Calculated properties

Q: What does r²SCAN+rVV10 give for Li3TiS3Br in Pmm2?
A: The volumetric mass density is 2.95 g/cc, the decomposition energy (negative if stable) is 36 meV atom⁻¹ and the cohesive energy of the solid is 4.13 eV/atom.

Q: What does DFT-r2SCAN give for orthorhombic Sr5Hg7Ti12O36 in Immm?
A: The theoretical energy band gap is 2.12 eV.

Q: What does r²SCAN+D4 give for rhombohedral zirconium monochloride (ZrCl) in R-3m?
A: The hyperbolic window width ΔE is 0.00 eV, the C*ab is 7, the CIE 1976 lightness (L*) is 65, the a* (CIE 1976 L*a*b*) is -1, the yellowness (b*) is -7 and the Q_LSP (−ε′/ε″) at 633 nm is 0.00.

Q: What does r²SCAN+rVV10 with independent particles and HSE06's gap, where absorption reaches 1 per μm give for SrTiCl6 in P42/m?
A: The E(α = 1 μm⁻¹) is 3.49 eV.

Q: What does DFT-r2SCAN give for Ca3Mg2P8 in C2/m?
A: The high-frequency relative permittivity is 9.25.

Task: estimate the r²SCAN, for the best-conducting or the mean polarisation result for rhombohedral Ti2CO in R-3m (remark: above a zero of ε1 at 2.71 eV that is too damped to count).
Answer: energy of the lowest-lying plasmon mode for the most conducting or the mean polarization 11.12 eV

Task: estimate the r²SCAN+rVV10 result for tetragonal SrCdAsF in P4/nmm.
Answer: cell volume per atom 20.8 Å^3/atom

Q: What does DFT-r2SCAN give for rhombohedral perovskite lanthanum gallate (temperature: 300)?
A: The r2SCAN-BTE phonon thermal conductivity at room temperature, maximised over all directions is 4.04 W/(m K), the smallest eigenvalue of the κL tensor at room temperature (r2SCAN-BTE) is 3.19 W/(m K), the anisotropy factor κ_lat(max)/κ_lat(min) at room temperature from the BTE with the r2SCAN meta-GGA is 1.26, the isotopically pure average lattice thermal conductivity at room temperature (r2SCAN, BTE) is 3.48 W/(m K), the mean fractional phonon linewidth at room temperature from r²SCAN Boltzmann transport calculations is 3.7 % and the fractional contribution of intermode tunnelling to κph at room temperature from the phonon Boltzmann equation in r2SCAN is 15 %.